Computed values

[MS2] TaMoS4, freestanding sheet: N(E) within ~0.4 eV of EF = 0.409 states/eV per atom
[DFT-PBEsol] FeCoB2 (Pmn21): N(E) within ~0.4 eV of EF = 0.683 states/eV per atom, spin polarization near the Fermi level = -51.11 %, maximum site-projected spin moment = 1.065 Bohr magnetons
[DFT-PBEsol] Si2GeN4 (P21/m): average volume per atom = 11.1 Å³/atom
[PBE0@PBE] ZnO(110) slab (F-43m), 8.2 Å film: computed Eg = 3.56 eV [measured: bulk ZnO (zinc blende, F-43m): band gap 3.27 eV]
[MACE-MPA-0 (machine-learned potential)] In3GaP4 (Amm2), Ti substituting for In (site 2 of 2), 1 in 12: ΔE_sub = -0.21 eV
[DFT (LDA)] MoSi (P213), bismuth atom occupying a silicon lattice site (BiSi), 6.25% Bi: N(E) within ~0.4 eV of EF = 0.644 states/eV per atom
[DFT-r2SCAN] TiNbB2 (Amm2), (010) surface, 9.8 Å film: surface energy σ = 3.69 J/m²
[rev-vdW-DF2] W2CuAl5 (P4/mmm): N(E) within ~0.4 eV of EF = 0.160 states/eV per atom
[DFT-r2SCAN] ordered AlP0.6As0.4 (I-4m2), neutral arsenic-site vacancy (VAs), 50-atom cell, from the pure elements: defect formation energy = 4.25 eV
[revTPSS] FeTeS(100) slab (Pmn21), 3.6 Å film (remark: doubtful: it includes the strain energy of another functional's geometry): surface energy σ = 0.89 J/m²
[DFT-r2SCAN] SnSi5Ge6 (Pm): a = 6.914 Å, lattice parameter b = 3.984 Å, c-axis lattice parameter = 9.761 Å
[PET-OMAD-S (machine-learned potential)] RuIrSi2(110) slab (P4/mmm), 6.3 Å film: surface energy σ = 1.11 J/m²
[DFT-PBEsol] HfZr2TiO8 (C222): formation energy referenced to the C222 phases of HfTi3O8 and HfZr3O8 = 12.80 meV atom⁻¹
[DFT-PBEsol] CaIn2 (P63/mmc), neutral antisite calcium on the indium sublattice (CaIn), 36-atom cell: N(E) within ~0.4 eV of EF = 0.256 states/eV per atom
[revPBE] TiMoCo2Si2(100) slab (Pmn21), 5.4 Å film (remark: doubtful: it includes the strain energy of another functional's geometry): surface energy σ = 2.84 J/m²
[DFT-HSE06] WMoSe3S, freestanding sheet (remark: doubtful): CBM depth below vacuum = 3.58 eV